{"compound": "indium(III) phosphide (InP)", "space_group": "F-43m", "system": "pure shear stress on the (110) plane in the [1-10] direction", "method": "PBEsol", "remark": "not checked against measurements; another distortion may set in much earlier", "engineering shear strain γ at the ideal shear strength [%]": 35}